Q: What does rMGGAC give for ordered K0.5Na0.5TaO3 (P4/mmm) (remark: doubtful)?
A: The hole mass (harmonic mean over directions) is 1.536 m_e.

Task: estimate the PBEsol result for LaNaCs2Br2Cl4 (I4/mmm) (remark: doubtful).
Answer: hole mass (harmonic mean over directions) 1.705 m_e

Q: What does r2SCAN give for Cd5HgS3Se3 (Cm)?
A: The hole mass (harmonic mean over directions) is 0.237 m_e and the energy of mixing from Hg2SSe and Cd2SSe in the R3m structure is 4.875 meV/atom.

Task: estimate the r²SCAN+D3(BJ) result for ordered Al0.25Ga0.75Te0.25S0.5Se0.25 (Cm).
Answer: hole mass (harmonic mean over directions) 0.380 m_e

Q: What does HLE17 give for SrHN (I4mm) (remark: doubtful)?
A: The hole mass (harmonic mean over directions) is 1.062 m_e.

Q: What does r2SCAN give for Cd2BaRb2Se3S (Cm) (remark: doubtful)?
A: The hole mass (harmonic mean over directions) is 0.998 m_e.

Task: estimate the r²SCAN+D3(BJ)-ATM+SOC result for an ultrathin sheet of ordered MoS1.25Se0.5Te0.25 (Pm) (3 ML).
Answer: hole mass (harmonic mean over directions) 1.483 m_e

Q: What does MS-B86bl give for an ultrathin sheet of ordered WSSe0.5Te0.5 (Cm) (1 monolayer)?
A: The hole mass (harmonic mean over directions) is 0.444 m_e.

Q: What does LDA give for AlGaSrSe4 (P4/nbm)?
A: The hole mass (harmonic mean over directions) is 0.698 m_e.

Q: What does revTPSS give for an ultrathin sheet of FeC6Sn2N6 (P-3) (1 monolayer) (remark: doubtful)?
A: The hole mass (harmonic mean over directions) is 2.842 m_e.

Task: estimate the LDA result for ordered Al0.25In0.75Se (Cm).
Answer: hole mass (harmonic mean over directions) 0.156 m_e

Q: What does LDA give for SnPt2Se6 (P-31m)?
A: The hole mass (harmonic mean over directions) is 0.469 m_e.